DFT results

| Compound | Symmetry | Case | Theory | Result | measured |
|---|---|---|---|---|---|
| In5P4Sb | R3m | +2% biaxial strain in the (11-20) plane | DFT-PBEsol | V/N 28 A^3/atom | - |
| tin selenide (SnSe) | Fm-3m | on the lattice of GeSe | DFT (LDA) | polycrystalline shear modulus in the Voigt-Reuss-Hill approximation 34.10 GPa; polycrystalline Young's modulus (Hill) 93.99 GPa; C11 326.9 GPa; C12 29.11 GPa; C44 3.86 GPa; Poisson's ratio (Voigt–Reuss–Hill average) 0.378 | unstrained SnSe (α, Pnma): shear modulus = 16 GPa, Young's modulus = 39 GPa, Poisson's ratio = 0.22 |